AM05 gives Ge3Si2C (space group P3m1) a DOS within ~0.4 eV of E_F of 0.101 states/eV per atom.

PBE gives RuCoNiPt2Al5 (space group Amm2) a DOS within ~0.4 eV of E_F of 0.366 states/eV per atom, an electron spin polarization in an energy window around E_F of -6.04 %, a maximum local spin moment of 0.869 μB and an alloy formation enthalpy from the Amm2 parent compounds RuCoNi3Al5 and RuCoPt3Al5 of -6.051 meV/atom.

PBE gives Mn9InGa2 (space group P-62m) (remark: doubtful) a DOS within ~0.4 eV of E_F of 1.095 states/eV per atom, an electron spin polarization in an energy window around E_F of -13.20 % and a maximum local spin moment of 1.065 μB.

PBE predicts that a Bi atom occupying a Sn lattice site (BiSn) (next to 4 Sn) in ordered Si0.5Sn0.5 (space group P3m1) (1 in 12) has a DOS within ~0.4 eV of E_F of 0.236 states/eV per atom.

r2SCAN+D3(BJ)-ATM predicts that Ga2NP (space group P3m1) has a DOS within ~0.4 eV of E_F of 0.054 states/eV per atom.

r2SCAN gives an O atom occupying a F lattice site (OF) (1-fold site) in CdTiH3F3 (space group Pmmm) (16.7% O) (remark: doubtful) a DOS within ~0.4 eV of E_F of 0.069 states/eV per atom.

r2SCAN gives HfZr2TiSi3Ge (space group Pm) a DOS within ~0.4 eV of E_F of 0.314 states/eV per atom and an alloy formation enthalpy from the Pm parent compounds HfTi3Si3Ge and HfZr3Si3Ge of 18.48 meV/atom.

PBE gives hcp Cd (space group P63/mmc) (under +2% of biaxial strain in the (0001) plane) a DOS within ~0.4 eV of E_F of 0.322 states/eV per atom.